Simulation summary

With r2SCAN+rVV10, we obtain for a free-standing (112) film of 5 cation layers cut from tetragonal (P42/nmc) ZrO2 (indexed on a 3.6 × 3.6 × 5.2 Å cell, bare, held to its symmetry) (remark: not checked against measurements; keeps its phase only while its symmetry is held) an eff. coordination no., cation layer 1 from the surface, avg. of both faces of 5.0, an eff. coordination no., cation layer 2 from the surface, avg. of both faces of 6.5 and an eff. coordination no., cation layer 3 from the surface, avg. of both faces of 7.3.

With r2SCAN+rVV10, we obtain for a substrate-free Hf0.5Zr0.5O2 film 4 cation layers thick, cut parallel to the (110) plane of the tetragonal P42/nmc crystal (indexed on a 3.6 × 3.6 × 5.2 Å cell, Hf and Zr in alternate planes, in-plane lattice relaxed, with areas as cut, bare, held to its symmetry) (remark: not checked against measurements; keeps its phase only while its symmetry is held) an eff. coordination no., cation layer 1 from the surface, avg. of both faces of 5.0 and an eff. coordination no., cation layer 2 from the surface, avg. of both faces of 6.6.

Calculations on free-standing HfO2(111) (rhombohedral R3 parent phase, thickness of 5 cation layers) (indexed on a 5.1 × 5.1 × 5.1 Å cell, at +1.5% biaxial strain, bare, faces named by its polarization as cut) with r2SCAN+rVV10 (remark: not checked against measurements; the film left that phase as it relaxed, and what it became depends on the search) yield a CN_eff (cation layer 1 from the polarization's positive face) of 5.6, a CN_eff (cation layer 2 from the polarization's positive face) of 6.7, a CN_eff (cation layer 3 from the polarization's positive face) of 6.6, a CN_eff (cation layer 4 from the polarization's positive face) of 6.7 and a CN_eff (cation layer 5 from the polarization's positive face) of 5.7.